DFT results

r2SCAN+rVV10 gives WN (0001)/monoclinic HfZrO4 (102) [ferroelectric hafnia (210)] (remark: this method failed a lab check: work of separation) a work of interfacial separation of 2.30 J/m2. r2SCAN+rVV10 with HSE06 band edges predicts that a Sb2Te (0001) contact on Ca3VN3 (001) (remark: this method failed a lab check: a barrier's change between two metals on one substrate) has an n-type barrier height of 0.508 eV and a p-type barrier height of 1.40 eV. r2SCAN+rVV10 with HSE06 band edges predicts that a BaCu2S2 (001)/CaMgC2O6 (10-14) heterostructure has a valence band discontinuity ΔEv (positive if higher in the film) of 3.06 eV and a conduction band discontinuity ΔEc (positive if higher in the film) of -2.11 eV. r2SCAN+rVV10 with HSE06 band edges predicts that a Mg2Ge (111)/MoSe2 (0001) heterostructure has a valence band discontinuity ΔEv (positive if higher in the film) of 1.13 eV and a conduction band discontinuity ΔEc (positive if higher in the film) of 0.147 eV. r2SCAN+rVV10 predicts that V3B2 (110)/cubic TaN (100) has a work of interfacial separation of 4.14 J/m2, a smallest cross-interface atomic separation of 2.15 Å and a contact potential difference Φ(film) − Φ(substrate) of 1.89 eV. a dielectric-dependent hybrid with spin–orbit coupling gives the SrTi0.75Sn0.25O3/La0.5Bi0.5Al0.5Ga0.5O3 interface, pseudomorphic on SrTiO3(001) (remark: this method failed a lab check: barrier for electrons) a conduction band discontinuity ΔEc (positive if higher in the second layer) of 0.860 eV. r2SCAN+rVV10 gives I4/mmm Ba2ZrO4(110) on Pnma Sb2S3(101) a work of interfacial separation of 0.552 J/m2, a smallest cross-interface atomic separation of 1.95 Å and a potential step due to the interface dipole of -0.880 eV. r2SCAN+rVV10 predicts that Mo3B2 (100)/Mg2SiO4 (100) (remark: this method failed a lab check: work of separation) has a work of interfacial separation of 2.04 J/m2. r2SCAN+rVV10 predicts that cubic C (110)/MoO3 (100) has a work of interfacial separation of 0.351 J/m2 and a smallest cross-interface atomic separation of 1.39 Å. r2SCAN+rVV10 predicts that Pd4Se (001)/cubic LaAlO3 (110), lattice match 3 (remark: this method failed a lab check: work of separation) has a work of interfacial separation of 1.32 J/m2. r2SCAN meta-GGA predicts that EuSi2 deposited on ZnTe (110) has an interface energy E_int of -0.0894 J/m2. r2SCAN+rVV10 predicts that In (101)/BiOI monolayer has an ideal work of separation (unrelaxed) of 0.314 J/m2, a sheet-to-surface distance of 3.53 Å, a contact work function of 3.95 eV and a change in vacuum level upon adsorption of the 2D material of 0.406 eV.